First-principles data

Task: estimate the HSE06 result for defect complex of an oxygen vacancy and an added fluorine atom near the a-La₂O₃/a-SiO₂ heterointerface (2.4 Å from interface 1 on the amorphous La₂O₃ side) (remark: one site in one model; a lower structure may be missing; not checked against measurements).
Answer: reaction energy of passivation with F₂ as the atomic reservoir, E_F at midgap of amorphous La₂O₃ (negative if exothermic) -5.28 eV and passivation reaction energy with HF as source and 1/2 H₂ as by-product, E_F at mid-gap of amorphous La₂O₃ (negative if exothermic) -2.37 eV